DFT results

Crystal; Symmetry; Functional; E_onset (direct absorption, α = 1/μm) [eV]; Calculated onset energy in excess of the band gap Eg [eV]; E_onset (direct absorption, α = 10/μm) [eV]; Direct optical absorption coefficient α at λ = 589 nm [per μm]; Theoretical maximum power conversion efficiency of a 0.5 μm thick solar cell from direct absorption [%]
CoFeF4; P21/c; r²SCAN+U shifted to the HSE06 gap; 4.72; 1.03; 6.54; 0.00; 0.0
Li2CdGeBr6; R3; r²SCAN+rVV10 shifted to the HSE06 gap; 3.65; 0.24; 3.69; 0.00; 0.7
CrTaO4; P2/c; r²SCAN+U shifted to the HSE06 gap; 4.18; 0.22; 4.75; 0.00; 0.0
Sc2(TeO3)3; P63/m; r²SCAN shifted to the HSE06 gap; 5.43; 0.23; 5.76; 0.00; 0.0
CeHf₇O₁₆; P1̄; r²SCAN shifted to the HSE06 gap; 4.00; 0.17; 4.45; 0.00; 0.0
C₆H₅N₃O; P2₁/c; r²SCAN+rVV10 shifted to the HSE06 gap; 4.22; 0.07; 4.35; 0.00; 0.0
orthorhombic perovskite sodium magnesium fluoride; -; r²SCAN shifted to the HSE06 gap; 9.48; 0.07; 9.82; 0.00; 0.0
BaMg₂Al₂N₄; Cm; r²SCAN shifted to the HSE06 gap; 3.76; 0.42; 4.71; 0.00; 0.6
CdTi(PO₄)₂; C2/m; r²SCAN shifted to the HSE06 gap; 4.06; 0.16; 4.60; 0.00; 0.0
SrGe₂Br₆; P2₁/c; r²SCAN+rVV10 shifted to the HSE06 gap; 3.90; 0.27; 4.01; 0.00; 0.1
Tl3Bi2Cl9; P321; r²SCAN shifted to the HSE06 gap + SOC; 2.99; 0.21; 3.20; 0.00; 4.3
Ba₂SrF₆; Immm; r²SCAN shifted to the HSE06 gap; 8.90; 0.16; 9.53; 0.00; 0.0